the aqueous equilibrium [Ir(H2O)6]³⁺ + NH2OH ⇌ [Ir(NH2OH)(H2O)5]³⁺ + H2O (ligand, in any protonation state: hydroxylamine) was studied in ωB97M-V/SMD//B3LYP-D4 with 12 explicit outer waters (remark: this method missed its lab check; the method's mean absolute error on like measurements is 1.8 log units), where its log10 K_assoc at T = 25 °C equals 11.0 and its standard reaction free energy ΔG° at 25 °C equals -62.5 kJ/mol.
the solution-phase equilibrium NO2⁻ + [Cu(H2O)6]²⁺ ⇌ [Cu(NO2)(H2O)5]⁺ + H2O (solvent: water) (ligand, in any protonation state: nitrite) was studied in PBE0-D3(BJ)/SMD//B3LYP-D4 with 12 explicit outer waters (remark: the same calculation in ωB97M-V/SMD missed its lab check; the method's mean absolute error on like measurements is 2.2 log units), where its log10 K_assoc at T = 25 °C equals 6.2.
the ligand substitution [Al(H2O)6]³⁺ + C2H4NO2⁻ → [Al(C2H4NO2)(H2O)4]²⁺ + 2 H2O in water (ligand, in any protonation state: acetohydroxamate) was studied in ωB97M-V/SMD//B3LYP-D4 with 12 explicit outer waters (remark: this method missed its lab check; the method's mean absolute error on like measurements is 1.8 log units), where its log10 K_assoc at T = 25 °C equals 10.3 and its standard reaction free energy ΔG° at 25 °C equals -58.8 kJ/mol.
Within PBE0-D3(BJ)/SMD//B3LYP-D4 with no outer waters, the aqueous equilibrium [Bi(H2O)8]³⁺ + C6H5O7³⁻ ⇌ [Bi(C6H5O7)(H2O)4] + 4 H2O (ligand, in any protonation state: citrate) (remark: the same calculation in ωB97M-V/SMD missed its lab check; the method's mean absolute error on like measurements is 8.8 log units) is found to have a log10 K_assoc at T = 25 °C of 33.2.
Within ωB97M-V/C-PCM//B3LYP-D4 with no outer waters, [Co(C2H3N3)(H2O)5]²⁺ + C2H3N3 ⇌ [Co(C2H3N3)2(H2O)4]²⁺ + H2O in water (ligand, in any protonation state: 1,2,4-triazole) (remark: the same calculation in ωB97M-V/SMD missed its lab check) is found to have a log10 K_assoc at T = 25 °C of 1.9.
Within LC-ωPBE-D3(BJ)/SMD//B3LYP-D4 with no outer waters, the aqueous equilibrium [Ru(H2O)6]³⁺ + C6H5O3⁻ ⇌ [Ru(C6H5O3)(H2O)4]²⁺ + 2 H2O (ligand, in any protonation state: maltolate) (remark: the same calculation in ωB97M-V/SMD missed its lab check; the method's mean absolute error on like measurements is 8.8 log units) is found to have a log10 K_assoc at T = 25 °C of 30.8.
Within ωB97M-V/C-PCM//B3LYP-D4 with no outer waters, the formation of [Ru(C5H5N)(H2O)5]³⁺ from [Ru(H2O)6]³⁺ and C5H5N in water with loss of H2O (ligand, in any protonation state: pyridine) (remark: the same calculation in ωB97M-V/SMD missed its lab check) is found to have a log10 K_assoc at T = 25 °C of 11.3.
the aqueous-phase ligand exchange [Co(H2O)6]²⁺ + S2O3²⁻ → [Co(S2O3)(H2O)5] + H2O (ligand, in any protonation state: thiosulfate) was studied in ωB97M-V/SMD//B3LYP-D4 with 12 explicit outer waters (remark: this method missed its lab check; the method's mean absolute error on like measurements is 1.8 log units), where its log10 K_assoc at T = 25 °C equals 6.3 and its standard reaction free energy ΔG° at 25 °C equals -36.2 kJ/mol.
[Cu(H2O)6]²⁺ + C4H2O4²⁻ = [Cu(C4H2O4)(H2O)3] + 3 H2O (aqueous) (ligand, in any protonation state: maleate) was studied in LC-ωPBE-D3(BJ)/SMD//B3LYP-D4 with no outer waters (remark: the same calculation in ωB97M-V/SMD missed its lab check; the method's mean absolute error on like measurements is 8.8 log units), where its log10 K_assoc at T = 25 °C equals 18.2.
Within r2SCAN-D4/SMD//B3LYP-D4 with 12 explicit outer waters, the formation of [BiCl(H2O)7]²⁺ from [Bi(H2O)8]³⁺ and Cl⁻ in aqueous solution with release of H2O (remark: the same calculation in ωB97M-V/SMD missed its lab check; the method's mean absolute error on like measurements is 1.9 log units) is found to have a log10 K_assoc at T = 25 °C of 0.5.
the aqueous complexation reaction Au(H2O)2⁺ + C2H2N3⁻ = Au(C2H3N3)(OH)⁰ + H2O (ligand, in any protonation state: 1,2,4-triazole) was studied in r2SCAN-D4/SMD//B3LYP-D4 with no outer waters (remark: the same calculation in ωB97M-V/SMD missed its lab check; the method's mean absolute error on like measurements is 8.8 log units), where its log10 K_assoc at T = 25 °C equals 23.9.
Within ωB97M-V/SMD//B3LYP-D4 with 12 explicit outer waters, the solution-phase equilibrium H2PO4⁻ + [Ru(H2PO4)(H2O)5]²⁺ ⇌ [Ru(H2PO4)2(H2O)4]⁺ + H2O (solvent: water) (ligand, in any protonation state: phosphate) (remark: this method missed its lab check; the method's mean absolute error on like measurements is 1.8 log units) is found to have a log10 K_assoc at T = 25 °C of 2.3 and a standard reaction free energy ΔG° at 25 °C of -13.0 kJ/mol.
the solution-phase equilibrium CH2N5⁻ + [Pt(H2O)4]²⁺ ⇌ [Pt(CH3N5)(OH)(H2O)2]⁺ + H2O (solvent: water) (ligand, in any protonation state: 5-aminotetrazolate) was studied in ωB97M-V/SMD//B3LYP-D4 with no outer waters (remark: this method missed its lab check; the method's mean absolute error on like measurements is 8.1 log units), where its log10 K_assoc at T = 25 °C equals 21.4 and its standard reaction free energy ΔG° at 25 °C equals -121.9 kJ/mol.
the displacement of 2 H2O from [Sn(H2O)5]²⁺ by F⁻ to yield [SnF(H2O)3]⁺ in water was studied in r2SCAN-D4/SMD//B3LYP-D4 with no outer waters (remark: the same calculation in ωB97M-V/SMD missed its lab check; the method's mean absolute error on like measurements is 8.8 log units), where its log10 K_assoc at T = 25 °C equals 23.3.
[Ru(NH3)(H2O)5]²⁺ + NH3 ⇌ [Ru(NH3)2(H2O)4]²⁺ + H2O in water was studied in r2SCAN-D4/SMD//B3LYP-D4 with no outer waters (remark: the same calculation in ωB97M-V/SMD missed its lab check; the method's mean absolute error on like measurements is 8.8 log units), where its log10 K_assoc at T = 25 °C equals 9.5.
Within LC-ωPBE-D3(BJ)/SMD//B3LYP-D4 with no outer waters, the solution-phase equilibrium C4H4NO2⁻ + [Ni(H2O)6]²⁺ ⇌ [Ni(C4H4NO2)(H2O)5]⁺ + H2O (solvent: water) (ligand, in any protonation state: succinimidate) (remark: the same calculation in ωB97M-V/SMD missed its lab check; the method's mean absolute error on like measurements is 8.8 log units) is found to have a log10 K_assoc at T = 25 °C of 12.2.